Simulation summary

Q: What does r2SCAN+rVV10 give for R-3m Bi(0001) on Pm-3m LaAlO3(110)?
A: The closest atomic contact across the interface is 3.02 Å and the interfacial dipole is 0.04 eV.

Q: What does r2SCAN+rVV10 give for a MgCu2-type HfMo2 (110)/hafnium oxide (010) (Pbca) stack?
A: The closest atomic contact across the interface is 2.08 Å.

Task: estimate the r2SCAN result for Ca3Sr/a-Al2O3 (remark: a learned potential made the glass; this method failed a lab check: effective work function on HfO₂).
Answer: WF_eff 3.296 eV

Q: What does r2SCAN with hybrid band edges give for amorphous Hf2Nb2O9 on GaN (remark: a learned potential made the glass)?
A: The valence band offset (hole barrier) is 1.196 eV.

Q: What does r2SCAN+rVV10 give for bismuth (0001) bonded to Hf-ended hafnium diboride (0001) (aluminium diboride type)?
A: The work of separation is 1.68 J/m^2 and the equilibrium interfacial distance d0 is 2.53 Å.

Q: What does r2SCAN+rVV10 give for I4mm Pb2ZrTiO6(110) [perovskite (100)] on P21/c As2Se3(010)?
A: The work of separation is 0.45 J/m^2, the closest atomic contact across the interface is 2.83 Å and the interfacial dipole is 0.34 eV.

Q: What does r2SCAN+rVV10 with HSE06 band edges give for monoclinic yttrium orthosilicate (10-1) on rhombohedral copper aluminum oxide (01-12)?
A: The valence band step from CuAlO2 to Y2SiO5 is -2.28 eV and the conduction band step from CuAlO2 to Y2SiO5 is 0.78 eV.

Task: estimate the dielectric-dependent PBE0 result for germanium covered by a-B0.9Mg0.1O0.88N0.38 (remark: a learned potential made the glass; this method failed its lab check).
Answer: computed Eg of the dielectric 7.304 eV

Task: estimate the r2SCAN result for the cadmium sulfide (10-10)–Ti5Sn3 interface.
Answer: γ_int -0.50 J/m^2

Task: estimate the HSE06 + SOC result for the junction between CdMgSe (Cd content 56.25%) and magnesium selenide, pseudomorphic on MgSe(001).
Answer: conduction band step from Cd0.5625Mg0.4375Se to MgSe 0.785 eV, valence band step from MgSe to Cd0.5625Mg0.4375Se 0.539 eV, computed bandgap of Cd0.5625Mg0.4375Se 2.200 eV and computed bandgap of MgSe 3.524 eV

Q: What does HSE06 + SOC give for In0.125Al0.875N/In0.3125Al0.6875N on Mg0.0625Zn0.9375O(0001)?
A: The conduction band step from In0.125Al0.875N to In0.3125Al0.6875N is -0.835 eV, the computed bandgap of In0.125Al0.875N is 4.147 eV and the computed bandgap of In0.3125Al0.6875N is 2.948 eV.

Task: estimate the r2SCAN+rVV10 with HSE06 band edges result for cubic hafnium nitride (100)/cubic ruthenium monosilicide (100) (remark: this method failed a lab check: a barrier's change between two metals on one substrate).
Answer: electron barrier height 0.42 eV and hole barrier height 0.27 eV